{"formula": "rock-salt NbC", "sg": "Fm-3m", "case": "B replacing C (B(C)), 1 out of 16", "xc": "PBEsol", "density of states within about 0.4 eV of the Fermi energy [states/eV per atom]": 0.365}
{"formula": "CuAg", "case": "(001) film, approx. thickness 9 Å, Ni instead of the outermost Ag", "xc": "PBEsol", "work function Φ [eV]": 4.85}
{"formula": "CdPdCa2", "case": "(010) film, ca. 8 Å thick, in the ordered crystal's own setting, outermost Ca sites occupied by Ba", "xc": "PBE", "work function Φ [eV]": 2.41}
{"formula": "SnMn3", "case": "(0001) film, approx. thickness 8 Å, Ti instead of the outermost Mn", "xc": "PBE", "density of states within about 0.2 eV of the Fermi energy [states/eV per atom]": 0.885, "near-EF spin polarization [%]": -9.84, "largest atomic spin magnetic moment [μ_B]": 1.823}